Simulation summary

ordered Ca₂Al₁.₅Ga₀.₅O₅ [Cm] by MACE-MPA-0+D3(BJ) (machine-learned potential) → G_VRH 78.72 GPa, polycrystalline Young's modulus (Hill) 200.3 GPa, maximum zone-centre vibrational frequency of the computational cell 796.2 cm⁻¹, energy of mixing ΔE_mix (reference states: Ca₂Ga₂O₅ and Ca₂Al₂O₅, both in space group Ima2) -4.956 meV atom⁻¹, Poisson's ratio νH in the Hill approximation 0.272, polycrystalline longitudinal elastic wave velocity vl 8.165 km s⁻¹
ordered Cd₀.₇₅Zn₀.₂₅Te [I4̄2m] by Stillinger-Weber (force field) → G_VRH 20.29 GPa, polycrystalline Young's modulus (Hill) 52.94 GPa, C11 66.42 GPa, C12 34.36 GPa, C13 34.67 GPa, C33 66.52 GPa
Zr₂VN₂ [C2/m] by MACE-MPA-0 (machine-learned potential) → G_VRH 98.72 GPa, polycrystalline Young's modulus (Hill) 255.8 GPa, Poisson's ratio νH in the Hill approximation 0.295, polycrystalline longitudinal elastic wave velocity vl 7.157 km s⁻¹, aggregate shear-wave velocity VS 3.856 km s⁻¹, Debye characteristic temperature from elastic data 544.0 K
CuAgCr₂Sn₂Se₈ [Imm2] by PET-OMat-S (machine-learned potential) → G_VRH 24.51 GPa, polycrystalline Young's modulus (Hill) 64.73 GPa, maximum zone-centre vibrational frequency of the computational cell 256.8 cm⁻¹, energy of mixing ΔE_mix (reference states: CuCrSnSe₄ and AgCrSnSe₄, both in space group Imma) 6.090 meV atom⁻¹, Poisson's ratio νH in the Hill approximation 0.320, polycrystalline longitudinal elastic wave velocity vl 4.002 km s⁻¹
ordered Al₀.₈₇₅In₀.₁₂₅P [P3̄m1] by PET-OMat-S (machine-learned potential) → G_VRH 29.99 GPa, polycrystalline Young's modulus (Hill) 81.21 GPa, maximum zone-centre vibrational frequency of the computational cell 394.3 cm⁻¹, energy of mixing ΔE_mix (reference states: AlP and InP, both in space group P63/mmc) 28.47 meV atom⁻¹, Poisson's ratio νH in the Hill approximation 0.354, polycrystalline longitudinal elastic wave velocity vl 6.258 km s⁻¹
SrZnCl₄ [I4₁/a] by SevenNet-0 (machine-learned potential) → G_VRH 12.83 GPa, polycrystalline Young's modulus (Hill) 34.03 GPa, C11 53.57 GPa, C12 26.22 GPa, C13 23.15 GPa, C33 43.71 GPa
CuAgGa₄As₂Te₄ [C222] by PET-OMAD-S+D3(BJ) (machine-learned potential) → G_VRH 24.09 GPa, polycrystalline Young's modulus (Hill) 63.71 GPa, maximum zone-centre vibrational frequency of the computational cell 250.2 cm⁻¹, energy of mixing ΔE_mix (reference states: CuGa₂AsTe₂ and AgGa₂AsTe₂, both in space group I4̄m2) 4.751 meV atom⁻¹, Poisson's ratio νH in the Hill approximation 0.323, polycrystalline longitudinal elastic wave velocity vl 3.907 km s⁻¹
Pb₃GeO₈ [P2] by MACE-MPA-0 (machine-learned potential) → G_VRH 49.93 GPa, polycrystalline Young's modulus (Hill) 132.4 GPa, maximum zone-centre vibrational frequency of the computational cell 606.4 cm⁻¹, energy of mixing ΔE_mix (reference states: PbO₂ and GeO₂, both in space group Pbcn) 36.75 meV atom⁻¹, Poisson's ratio νH in the Hill approximation 0.326, polycrystalline longitudinal elastic wave velocity vl 4.716 km s⁻¹
BaAu3Ge [P4/nmm] by PET-MAD-S 1.6 (machine-learned potential) → G_VRH 25.40 GPa, polycrystalline Young's modulus (Hill) 67.62 GPa, C11 82.56 GPa, C12 47.29 GPa, C13 62.24 GPa, C33 109.0 GPa
antiperovskite Ba₃SnO [Pm3̄m] by AM05 → G_VRH 27.64 GPa, polycrystalline Young's modulus (Hill) 67.46 GPa, C11 75.07 GPa, C12 22.80 GPa, C44 28.69 GPa, Poisson's ratio νH in the Hill approximation 0.221
MoPt₅Cu₄ [P4/mmm] by EAM (force field) → G_VRH 49.55 GPa, polycrystalline Young's modulus (Hill) 137.0 GPa, C11 293.1 GPa, C12 126.8 GPa, C13 176.9 GPa, C33 210.7 GPa
Ba6Se5 [C2/m] by PET-OMAD-S (machine-learned potential) → G_VRH 17.71 GPa, polycrystalline Young's modulus (Hill) 44.34 GPa, maximum zone-centre vibrational frequency of the computational cell 127.5 cm⁻¹, Poisson's ratio νH in the Hill approximation 0.251, polycrystalline longitudinal elastic wave velocity vl 3.315 km s⁻¹, aggregate shear-wave velocity VS 1.910 km s⁻¹